Simulation summary

CdSnO3 (R32), pressure: 5 GPa
functional: PBEsol
lattice parameter a: 5.524 Å
cell length c: 14.17 Å
crystal density: 7.426 g/cm3
mean nearest-neighbor separation: 2.092 Å
average Cd-site bond length (6 nearest neighbors): 2.296 Å
measured: CdSnO3 (perovskite type, Pnma) at ambient pressure: density 7.615 g/cm³ (X-ray cell volume)

CaMoSe2Cl (I-4m2)
functional: LDA
cell volume per atom: 25.0 Å3/atom

ordered RbMg0.5Zn0.5F3 (P4/mmm)
functional: PET-MAD-S 1.6+D3(BJ) (machine-learned potential)
cell volume per atom: 13.4 Å3/atom

ordered SbP1.5As0.5Al (Amm2)
functional: PET-OMat-S (machine-learned potential)
remark: without LO-TO splitting
top zone-centre optical mode: 430 cm-1

Cd4Se3Te (P3m1)
functional: PBEsol
remark: without LO-TO splitting
top zone-centre optical mode: 191 cm-1

Hf2Zr5CN6 (Cm), -1.2% biaxial strain in the (001) plane
functional: PBEsol
lattice parameter a: 13.88 Å
cell length b: 3.179 Å
cell length c: 7.945 Å
crystal density: 9.271 g/cm3
mean nearest-neighbor separation: 2.235 Å
shortest Zr nearest-neighbour distance: 2.242 Å

Li2TiWO6 (R3)
functional: PBE
ΔH_f: -2.47 eV/atom

GeSSe, sheet, +1.2% uniaxial strain in its plane, at right angles to a shortest lattice vector
functional: PBE
remark: doubtful
ionization potential: 5.67 eV